Simulation summary

We ran r²SCAN+rVV10 on HfMg2 (Fd-3m) and found that its density of states within about 0.2 eV of the Fermi level is 1.443 states/eV per atom. We ran DFT-PBEsol on MoSiC2 (P-4m2) and found that its density of states within about 0.2 eV of the Fermi level is 0.667 states/eV per atom and its mean Fermi velocity is 3.919 10⁵ m/s. We ran PW91 on a 2D sheet of NbMoS3Se and found that its density of states within about 0.2 eV of the Fermi level is 0.578 states/eV per atom. When Ag2CuSn (P3m1) (at a pressure of 2.5 GPa) is calculated with DFT-r2SCAN, the density of states within about 0.2 eV of the Fermi level is 0.331 states/eV per atom. We ran DFT-PBE on Pb2HfRuO6 (P4/mmm) and found that its density of states within about 0.2 eV of the Fermi level is 0.302 states/eV per atom and its largest spin moment on one atom is 1.058 μB. When MoTiCN (P4/mmm) is calculated with LAK, the density of states within about 0.2 eV of the Fermi level is 0.478 states/eV per atom and the mean Fermi velocity is 6.403 10⁵ m/s. When TaWN2 (Imm2) (biaxially strained by +0.5% in the (001) plane) is calculated with DFT-PBE, the density of states within about 0.2 eV of the Fermi level is 0.358 states/eV per atom, the mean Fermi velocity is 5.323 10⁵ m/s, the energy relative to the unstrained cell is 1.205 meV/atom and the mean in-plane stress, positive in tension is 3.801 GPa. We ran DFT-PBEsol on B2 NiGa (Pm-3m) and found that its density of states within about 0.2 eV of the Fermi level is 0.428 states/eV per atom and its mean Fermi velocity is 7.319 10⁵ m/s. We ran DFT-PBE on PbZnSeTe (R3m) and found that its density of states within about 0.2 eV of the Fermi level is 0.098 states/eV per atom. When SrLaFe2O6 (P4/mmm) (uniaxial strain ε = +2% along [001]) is calculated with DFT-PBEsol, the density of states within about 0.2 eV of the Fermi level is 0.305 states/eV per atom, the spin polarisation near the Fermi level is -45.55 %, the largest spin moment on one atom is 2.688 μB, the energy relative to the unstrained cell is 3.135 meV/atom and the uniaxial stress, positive in tension is 4.729 GPa. When MoReSTe3 (P3m1) (at a pressure of 2 GPa) is calculated with PBE+D3(BJ), the density of states within about 0.2 eV of the Fermi level is 0.489 states/eV per atom. When Ta3WVC5 (Imm2) is calculated with DFT-PBEsol, the density of states within about 0.2 eV of the Fermi level is 0.445 states/eV per atom.